DFT results

- Au<sub>2</sub>HfAl (space group No. 225): DFT-r2SCAN average QTAIM atomic volume of Au 24.1 Å^3, average QTAIM atomic volume of Hf 13.0 Å^3, average QTAIM atomic volume of Al 9.7 Å^3
- Mg<sub>2</sub>TaNbN<sub>4</sub> (space group No. 10): DFT-r2SCAN mean Bader charge on magnesium atoms 1.73 e, mean Bader charge on tantalum atoms 2.31 e, mean Bader charge on niobium atoms 2.06 e, mean Bader charge on nitrogen atoms -1.96 e
- BaPt3P3 (space group Pm-3n): DFT-r2SCAN perceptual lightness L* 86, a* coordinate in CIELAB color space -6, CIELAB b* 7, CIELAB chroma C* 9
- LaY<sub>3</sub>Pt<sub>8</sub> (space group No. 156): DFT-r2SCAN ω<sub>p</sub> 2.64 eV, rms band velocity at the Fermi level 3.28 ×10⁵ m/s, ρ<sub>0</sub> × λ 25.9 ×10⁻¹⁶ Ω m², lowest Drude plasma frequency 2.21 eV, maximum plasma frequency 3.33 eV, best-axis ρλ 17.0 ×10⁻¹⁶ Ω m²